Simulation summary

Calculations on intermetallic KTiBi (P4/nmm, #129) with PBE yield an enthalpy of formation of -0.18 eV/atom.

With r2SCAN, we obtain for Sr2BiOsO6 (C2/m) a magnetic moment per atom of 0.00 μ_B/atom.

With r2SCAN+U, we obtain for Mn2OF2 (P-1, #2) a transport spin polarization for the optimal current direction of 0.0 %, a largest altermagnetic band splitting of 0.00 eV and an average AM spin splitting of 0.000 eV.

With r2SCAN, we obtain for HfZr4Sb4 (P-31m) an enthalpy of formation of -0.72 eV/atom.

With PBE, we obtain for intermetallic UIrSn (P-62m, #189) a largest local moment of 1.95 μ_B, a net magnetization of 0.39 T, an absolute spin polarisation at the Fermi level of 89 % and an energy gain of the FM state over the most stable alternative spin configuration of 42 meV per magnetic atom.

When MnNiSb (C1_b half-Heusler, F-43m) is measured, the band gap is 0 eV (metallic, no gap). Calculations on half-Heusler MnNiSb (F-43m) (double counting: fixed, kelvin: 1200) with PBEsol+DMFT at 1200 K with a fixed double counting, paramagnetic yield a charge gap of the paramagnetic DMFT solution of 0.0 eV, a largest dynamically screened local magnetic moment along a single axis in the paramagnetic phase (DMFT) of 3.7 μ_B and a maximum DMFT instantaneous local moment √⟨m_z²⟩ of 3.83 μ_B.

With r2SCAN, we obtain for cerium iridium boride (Ce2Ir5B2) (R-3m, #166) (remark: the magnetic order is undecided) a largest local moment of 0.58 μ_B, a net magnetization of 0.07 T, an absolute spin polarisation at the Fermi level of 8 % and an energy gain of the FM state over the most stable alternative spin configuration of 3 meV per magnetic atom.

Calculations on intermetallic ScZr3Co2 (Cmme, #67) with r2SCAN yield a magnetic moment per atom of 0.00 μ_B/atom.

With r2SCAN, we obtain for manganese cobalt carbide (Mn2Co2C) (P4/mmm, #123) an enthalpy of formation of 0.03 eV/atom.

Calculations on PbFCl-type CaHCl (P4/nmm, #129) with HSE06 yield a theoretical band gap of 4.94 eV.

With HSE06, we obtain for AgBaTeF (P4/nmm, #129) a theoretical band gap of 2.52 eV.

Calculations on BeCaPF (P4/nmm, #129) with AFQMC on cohesion (against r2SCAN) yield a change in cohesive energy on going from DFT to auxiliary-field QMC of -0.15 eV/atom.